Calculated properties

We ran BEEF-vdW on rescaled rev-vdW-DF2 geometries on Sc substituted for a single top-layer Si atom at the Mo/Si-terminated (110) face of the tetragonal phase of MoSi2 (remark: the same calculation in rev-vdW-DF2 missed its lab check on pure metals) and found that its substitutional formation energy E_form (Sc supplied by solid scandium, Si removed to solid silicon) is -0.41 eV and its impurity segregation energy, E(this site) − E(same site type 4.5 Å deep) is -1.59 eV. We ran BEEF-vdW on rescaled rev-vdW-DF2 geometries on the RhAl(110) slab with one Nb atom substituted at the Al site 2.2 Å below its Al/Rh-terminated surface (remark: the same calculation in rev-vdW-DF2 missed its lab check on pure metals) and found that its substitutional formation energy E_form (Nb supplied by solid niobium, Al removed to solid aluminum) is 1.40 eV and its impurity segregation energy, E(this site) − E(same site type 4.3 Å deep) is -0.46 eV. When a substitutional Zr atom in the topmost atomic layer of the stepped Rh(211) surface is calculated with RPBE on rescaled rev-vdW-DF2 geometries (remark: the same calculation in rev-vdW-DF2 missed its lab check on pure metals), the substitutional formation energy E_form (Zr supplied by solid zirconium, Rh removed to solid rhodium) is -2.33 eV and the impurity segregation energy, E(this site) − E(same site type 4.5 Å deep) is -0.40 eV. We ran RPBE on rescaled rev-vdW-DF2 geometries on In substituting for one Ru atom at a depth of 2.3 Å in Ru(10-11) (remark: the same calculation in rev-vdW-DF2 missed its lab check on pure metals) and found that its substitution energy of In for Ru (In referenced to gas-phase InH3 minus 3/2 H2, Ru to solid Ru) is -0.31 eV and its impurity segregation energy, E(this site) − E(same site type 4.4 Å deep) is 0.29 eV. We ran rev-vdW-DF2 on one Sn_Si substitutional defect at 5.4 Å depth under the C49-TiSi2(021) surface with Si termination (axes a < c < b) (remark: this method missed its lab check on pure metals; the real surface would probably be partly covered by its own adatoms) and found that its substitution energy referenced to solid α-Sn and solid Si is 1.49 eV. When Rh in place of one Cu atom in the top plane of the Cu(111) surface is calculated with r2SCAN+rVV10 on rescaled rev-vdW-DF2 geometries (remark: the same calculation in rev-vdW-DF2 missed its lab check on pure metals), the substitutional formation energy E_form (Rh supplied by solid rhodium, Cu removed to solid copper) is 0.10 eV and the impurity segregation energy, E(this site) − E(same site type 4.1 Å deep) is 0.20 eV. We ran r2SCAN+rVV10 on rescaled rev-vdW-DF2 geometries on the Ge_Ti defect 3.1 Å beneath the Si/Ti-terminated (210) surface of TiSi (axes b < c < a, Ge relaxes off the site) (remark: the same calculation in rev-vdW-DF2 missed its lab check on pure metals) and found that its substitutional formation energy E_form (Ge supplied by solid germanium, Ti removed to solid titanium) is 3.76 eV and its impurity segregation energy, E(this site) − E(same site type 5.1 Å deep) is -0.79 eV. When the NiSi(010) slab with one Mg atom substituted at the Ni site 3.3 Å below its Ni/Si-terminated surface (axes b < a < c) is calculated with BEEF-vdW on rescaled rev-vdW-DF2 geometries (remark: the same calculation in rev-vdW-DF2 missed its lab check on pure metals), the E_sub (Mg from Mg(s), Ni to FM Ni(s)) is 2.35 eV and the impurity segregation energy, E(this site) − E(same site type 5.0 Å deep) is -0.09 eV.